Simulation summary

Compound & Case & Functional & Remark & Solute segregation energy, referenced to a substitutional site in bulk Mo (negative values favour segregation) [eV] \\
\hline
Re at the Σ19 (116)[1$\bar{1}$0] STGB in bcc Mo & solute on the most highly compressed Mo site, 0.61 nm² of boundary per solute atom & r2SCAN meta-GGA & this method missed its lab check & -0.51 \\
Cu at the coincidence interface of Mo(110) with β-Si3N4(0001) & most stable interstitial site, one solute atom per 1.05 nm², matched at 15:2 surface cells, rotated by 19.5°, Si3N4 strained by 3.6% and 1.5% & r2SCAN meta-GGA & not checked against measurements; an idealized interface, with no sites tried inside the Si3N4 & -0.43 \\
chlorine at the coincidence-lattice interface between the (001) faces of Mo and TiN & on the most open Mo position, 1 solute per 0.79 nm², 8:9 surface-cell ratio, 45° in-plane rotation, TiN under -0.7% and -0.7% strain & r2SCAN meta-GGA & not checked against measurements; an idealized interface, with no sites tried inside the TiN & -2.32 \\